{"formula": "monoclinic AgCu₂VO₄", "sg": "C2/c", "xc": "PBE+U", "calculated k-mesh bandgap (can be wider than the actual bandgap, values under 0.1 eV given as 0) [eV]": 1.06}
{"formula": "Rb2Ni3PbF12", "sg": "R-3m", "xc": "PBE+U", "calculated k-mesh bandgap (can be wider than the actual bandgap, values under 0.1 eV given as 0) [eV]": 1.17}
{"formula": "hexagonal V₄BAsP", "sg": "P-62m", "xc": "PBE", "calculated k-mesh bandgap (can be wider than the actual bandgap, values under 0.1 eV given as 0) [eV]": 0.00}
{"formula": "Sr2InFeO5", "sg": "Ima2", "xc": "PBE+U", "calculated k-mesh bandgap (can be wider than the actual bandgap, values under 0.1 eV given as 0) [eV]": 1.29}
{"formula": "orthorhombic EuPtSb", "sg": "Pnma", "xc": "PBE+U", "calculated k-mesh bandgap (can be wider than the actual bandgap, values under 0.1 eV given as 0) [eV]": 0.00}
{"formula": "MnNiVO4", "sg": "Cmcm", "xc": "PBE+U", "calculated k-mesh bandgap (can be wider than the actual bandgap, values under 0.1 eV given as 0) [eV]": 1.15}
{"formula": "rhombohedral Ni₆WO₁₂", "sg": "R-3", "xc": "PBE+U", "calculated k-mesh bandgap (can be wider than the actual bandgap, values under 0.1 eV given as 0) [eV]": 0.00}
{"formula": "orthorhombic SrV₂Ru₂O₉", "sg": "Cmc2₁", "xc": "r2SCAN", "calculated k-mesh bandgap (can be wider than the actual bandgap, values under 0.1 eV given as 0) [eV]": 0.00}